Simulation summary

Calculations on a W–Al defect pair (W_Hf–Al_Hf) in monoclinic hafnium dioxide [P2₁/c, #14] (charge state +1) with r2SCAN (remark: such values missed their lab check) yield an initial-state shift in O 1s core-electron binding energy (ΔCEBE) from its perfect-crystal value, for a single atom 1.0 Å from the defect center of 0.84 eV, an initial-state shift in O 1s core-electron binding energy (ΔCEBE) from its perfect-crystal value, for a single atom 1.7 Å from the defect center of 0.67 eV, an initial-state shift in O 1s core-electron binding energy (ΔCEBE) from its perfect-crystal value, for a single atom 2.3 Å from the defect center of -0.06 eV, an initial-state shift in O 1s core-electron binding energy (ΔCEBE) from its perfect-crystal value, for a single atom 2.5 Å from the defect center of 1.46 eV, an initial-state shift in O 1s core-electron binding energy (ΔCEBE) from its perfect-crystal value, for a single atom 2.6 Å from the defect center of -0.13 eV and an O 1s binding energy shift from the defect-free crystal in the initial-state approximation, for one atom 2.9 Å from the defect centre (lower value of 2 site types at this distance) of -0.13 eV.